First-principles data

Calculations on Ca3Al2P4 (space group C2/c) with PBEsol yield an E_f of -1.02 eV/atom.

Calculations on C3H20N4O10 (space group Fmm2) with r²SCAN+rVV10 yield an E_f of -0.92 eV/atom.

With GAM, we obtain for IrMn3Ag2 (space group Pm) (remark: doubtful: it includes the strain energy of another functional's geometry) an E_f of 0.12 eV/atom.

With PET-OMat-S (machine-learned potential), we obtain for NiCo2CuAl4 (space group R-3m) an E_f of -0.49 eV/atom.

Calculations on Pb4SnSe2Te3 (space group R3m) with revTPSS (remark: doubtful: it includes the strain energy of another functional's geometry) yield an E_f of -0.44 eV/atom.

Calculations on Zr2HfTaC2N2 (space group C2/m) with PBEsol yield an E_f of -1.35 eV/atom.

Calculations on CaGd2Zn6 (space group P6/mmm) with PBEsol yield an E_f of -0.33 eV/atom.

With PBEsol, we obtain for MoCu5 (space group Cmmm) an E_f of 0.25 eV/atom.

Calculations on Mg2NiO3 (space group Immm) with LDA (remark: doubtful: it includes the strain energy of another functional's geometry) yield an E_f of -2.46 eV/atom.

With r2SCAN, we obtain for Sn7Si2C (space group R3m) an E_f of 0.57 eV/atom.

Calculations on Ru4AuGa5 (space group P4/mmm) with PBEsol yield an E_f of -0.28 eV/atom.

Calculations on Ag3TiF7 (space group Cm) with HSE06 (remark: doubtful: it includes the strain energy of another functional's geometry) yield an E_f of -2.22 eV/atom.

Calculations on Cu3Sn (space group P63/mmc) with PET-OMAD-S (machine-learned potential) yield an E_f of -0.02 eV/atom. Experiment gives Cu3Sn (ε) a formation enthalpy of -31 kJ/mol (298 K).

With HSE06, we obtain for Ag4Cd4Bi (space group I4/mmm) an E_f of -0.02 eV/atom.

With MACE-MPA-0 (machine-learned potential), we obtain for CoTi2Se4 (space group C2/m) an E_f of -0.92 eV/atom.

Calculations on TiNb2PtCu6 (space group P4mm) with PET-OMat-S (machine-learned potential) yield an E_f of -0.07 eV/atom.